Simulation summary

With r2SCAN+rVV10, we obtain for the reaction Al-O + H2 → Al-H + H-O of one molecule with one Al-O bond in Al2SiO5 in the amorphous state (at one 1.7 Å bond picked for a low transition state and for a low product, with the attacked Al bonded to 4 O, and the leaving O to 2 Al at an angle of 126° to the bond, at the transition state) (remark: a learned potential made the glass; other bonds change too; the attacked bond doesn't fully break) a Bader atomic charge Q of the attacked aluminum centre of 2.49 e, a QTAIM charge of the leaving O atom of -1.52 e, a Bader effective charge of the attacking H atom from the molecule of -0.56 e and a QTAIM charge of the transferred H atom of 0.46 e.